Simulation summary

formula	space group	case	functional	remark	result	measured
GeS	-	sheet, on the lattice of GeSe	WC	-	conduction band minimum below the vacuum level 3.61 eV	-
BiLi2NbO6	R3	biaxial ε_∥ = +3%, (0001) plane	optB88-vdW	doubtful	orientationally averaged effective hole mass (harmonic average) 3.096 mₑ	-
indium(II) telluride	-	two-dimensional crystal, biaxial in-plane strain ε = +2%	GLLB-SC	-	conduction-band effective mass 0.16 mₑ	-
Sn4Se5S3	Cm	-	PBE+D3(BJ)	-	minimum distance from S to its nearest neighbors 2.605 Å; distance from sulfur to the furthest atom in its first coordination sphere 2.621 Å	-
Al2Cu3Ru3	R-3m	-	PET-OMat-S (machine-learned potential)	-	C44 39.93 GPa	-
In3GaSe2S2	R3m	+1.6% biaxial strain in the (0001) plane	r2SCAN+D3(BJ)	-	atomic volume 27.1 A^3/atom	-
open-framework elemental silicon (Si24)	-	under 8 GPa pressure	GFN1-xTB (tight binding)	-	orientationally averaged effective hole mass (harmonic average) 0.434 mₑ	Si (Fd-3m) at ambient pressure: hole mass = 0.49 m_e (300 K)
ordered Sc0.5In0.5N	R-3m	[0001] axis strained uniaxially by +3%	PET-MAD-S 1.6 (machine-learned potential)	-	E(ε) − E(0) 11.86 meV/atom; longitudinal stress in uniaxial tension (+) or compression (−) 10.56 GPa	-